Simulation summary

DFT-r2SCAN gives Cu2 Ir13 O30 (Pm) a shear modulus of 73 GPa and a Young's modulus of 190 GPa.
DFT-r2SCAN gives CsHf2N3 (P-3m1) a shear modulus of 79 GPa and a Young's modulus of 200 GPa.
r2SCAN+rVV10 predicts that Ag1 Al5 S8 (P-42m) has a shear modulus of 22 GPa and a Young's modulus of 56 GPa.
r2SCAN+rVV10 predicts that Cu1 Rb1 Se1 (Pnma) has a shear modulus of 12 GPa and a Young's modulus of 32 GPa.